Simulation summary

Compound & Space group & Case & Method & Remark & Result \\
\hline
ordered Ge₀.₃₇₅Si₀.₆₂₅ & I4̄2m & neutral silicon monovacancy (V_Si) (next to 4 Si), 64-atom simulation cell, Ge-rich chemical potentials & DFT-LDA & doubtful: it includes the strain energy of another functional's geometry & ΔEf 3.59 eV \\
AuSn₅P₄ (gold tin phosphide) & I4/mmm & - & DFT-LDA & doubtful: it includes the strain energy of another functional's geometry & heat of formation -0.05 eV atom⁻¹ \\
AlBN₂ & Pc & (010) surface plane, 16.9-Å-thick slab & HISS & - & EA 1.39 eV \\
Mo2As3P & P1 & - & PET-OMat-S (machine-learned potential) & - & transverse wave speed cT in a polycrystalline solid 3.496 km s⁻¹; ΘD (elastic) 452.1 K \\